Task: estimate the r²SCAN+rVV10 result for SnTe in R3m.
Answer: modulus of elasticity in shear 24 GPa and modulus of elasticity in tension 60 GPa
Experiment gives SnTe (Fm-3m) a shear modulus of 19.7 GPa (ultrasonic pulse echo) and a Young's modulus of 51.2 GPa (ultrasonic pulse echo).

Q: What does r2SCAN give for Eu4ZrN4 in C2/m?
A: The modulus of elasticity in shear is 59 GPa and the modulus of elasticity in tension is 142 GPa.

Q: What does r2SCAN give for Bi<sub>2</sub>Cu<sub>4</sub>O<sub>5</sub> in C2, #5?
A: The modulus of elasticity in shear is 20 GPa and the modulus of elasticity in tension is 52 GPa.

Task: estimate the r2SCAN result for LiAl<sub>2</sub>TaW<sub>2</sub>N<sub>6</sub> in C222<sub>1</sub>, #20.
Answer: modulus of elasticity in shear 233 GPa and modulus of elasticity in tension 555 GPa

Q: What does r2SCAN give for triclinic Al1 As1 B1 Bi1 O6 in P1?
A: The modulus of elasticity in shear is 16 GPa and the modulus of elasticity in tension is 40 GPa.

Q: What does r²SCAN+rVV10 give for BaSiTeO<sub>6</sub> in P312, #149?
A: The modulus of elasticity in shear is 57 GPa and the modulus of elasticity in tension is 149 GPa.

Q: What does r²SCAN+rVV10 give for NaTaTe<sub>2</sub> in P31m, #157?
A: The modulus of elasticity in shear is 29 GPa and the modulus of elasticity in tension is 73 GPa.

Task: estimate the r2SCAN result for trititanium tetranitride (Ti<sub>3</sub>N<sub>4</sub>) in R-3m, #166.
Answer: modulus of elasticity in shear 83 GPa and modulus of elasticity in tension 219 GPa

Q: What does r2SCAN give for dizirconium silicide (Zr<sub>2</sub>Si) in I4/mcm, #140?
A: The modulus of elasticity in shear is 96 GPa and the modulus of elasticity in tension is 232 GPa.

Q: What does r2SCAN give for ScB<sub>3</sub>C<sub>3</sub> in R-3c, #167?
A: The modulus of elasticity in shear is 113 GPa and the modulus of elasticity in tension is 278 GPa.

Task: estimate the r2SCAN result for Hf<sub>8</sub>Si<sub>8</sub>PS<sub>7</sub> in P4mm, #99.
Answer: modulus of elasticity in shear 102 GPa and modulus of elasticity in tension 246 GPa

Q: What does r2SCAN give for cadmium diarsenide (CdAs<sub>2</sub>) in I4<sub>1</sub>22, #98?
A: The modulus of elasticity in shear is 22 GPa and the modulus of elasticity in tension is 56 GPa.

Task: estimate the r2SCAN result for Mg<sub>15</sub>Si in P-6m2, #187.
Answer: modulus of elasticity in shear 18 GPa and modulus of elasticity in tension 47 GPa

Task: estimate the r2SCAN result for BiSiAsO<sub>5</sub> in P2<sub>1</sub>, #4.
Answer: modulus of elasticity in shear 15 GPa and modulus of elasticity in tension 37 GPa

Q: What does r2SCAN give for BiGaHfSnO<sub>8</sub> in Imm2, #44?
A: The modulus of elasticity in shear is 89 GPa and the modulus of elasticity in tension is 231 GPa.

Task: estimate the r2SCAN result for CdAl<sub>2</sub>SnAs<sub>4</sub> in I-4, #82.
Answer: modulus of elasticity in shear 35 GPa and modulus of elasticity in tension 89 GPa

Task: estimate the r²SCAN+rVV10 result for Ag2HgSnS4 in Pmn21.
Answer: modulus of elasticity in shear 12 GPa and modulus of elasticity in tension 34 GPa

Task: estimate the r2SCAN result for Ca<sub>3</sub>InO in Pm-3m, #221.
Answer: modulus of elasticity in shear 30 GPa and modulus of elasticity in tension 76 GPa

Q: What does r2SCAN give for Zn16In2O19 in Immm?
A: The modulus of elasticity in shear is 45 GPa and the modulus of elasticity in tension is 122 GPa.

Q: What does PBEsol give for K<sub>5</sub>As<sub>4</sub> in C2/m, #12?
A: The modulus of elasticity in shear is 12 GPa and the modulus of elasticity in tension is 30 GPa.

Task: estimate the r²SCAN+rVV10 result for Hf<sub>2</sub>NiSb<sub>2</sub> in I-42d, #122.
Answer: modulus of elasticity in shear 49 GPa and modulus of elasticity in tension 129 GPa

Q: What does r2SCAN give for Pt<sub>2</sub>CoAl in P4/mmm, #123?
A: The modulus of elasticity in shear is 97 GPa and the modulus of elasticity in tension is 253 GPa.

Q: What does r2SCAN give for TiPt<sub>2</sub>Zn in P4/mmm, #123?
A: The modulus of elasticity in shear is 64 GPa and the modulus of elasticity in tension is 173 GPa.

Q: What does r²SCAN+rVV10 give for CsSc<sub>10</sub>Te<sub>12</sub> in P2/m, #10?
A: The modulus of elasticity in shear is 19 GPa and the modulus of elasticity in tension is 49 GPa.

Task: estimate the r2SCAN result for Sn2IrO6 in Pmma.
Answer: modulus of elasticity in shear 99 GPa and modulus of elasticity in tension 261 GPa

Q: What does r²SCAN+rVV10 give for Na<sub>2</sub>Zr<sub>3</sub>O<sub>2</sub>N<sub>2</sub> in P-3m1, #164?
A: The modulus of elasticity in shear is 32 GPa and the modulus of elasticity in tension is 87 GPa.

Task: estimate the r²SCAN+rVV10 result for InGeAsO<sub>6</sub> in P312, #149.
Answer: modulus of elasticity in shear 102 GPa and modulus of elasticity in tension 261 GPa

Task: estimate the r2SCAN result for Mg6Cr2RhV9O24 in C2/m.
Answer: modulus of elasticity in shear 65 GPa and modulus of elasticity in tension 175 GPa

Task: estimate the r2SCAN result for La<sub>2</sub>PdGe<sub>6</sub> in Cmce, #64.
Answer: modulus of elasticity in shear 56 GPa and modulus of elasticity in tension 139 GPa

Q: What does PBEsol give for Sc<sub>6</sub>Ta<sub>5</sub>Re<sub>3</sub>N<sub>16</sub> in Amm2, #38?
A: The modulus of elasticity in shear is 187 GPa and the modulus of elasticity in tension is 457 GPa.

Q: What does r2SCAN give for SrSc2O4 in Fd-3m?
A: The modulus of elasticity in shear is 40 GPa and the modulus of elasticity in tension is 110 GPa.

Task: estimate the r2SCAN result for ScTa5C6 in C2/m.
Answer: modulus of elasticity in shear 229 GPa and modulus of elasticity in tension 551 GPa